Calculated properties

Within optB88-vdW//rev-vdW-DF2, Ti(N(CH3)2)3Cp adsorbed on Al-terminated γ-TiAl(110) (remark: the same calculation in rev-vdW-DF2 missed its lab check) is found to have a formation energy referenced to the free CpTi(N(CH3)2)3 molecule of -1.19 eV and a formation energy ΔE_f with respect to solid titanium and gaseous CH4, NH3 and H2 of 7.86 eV.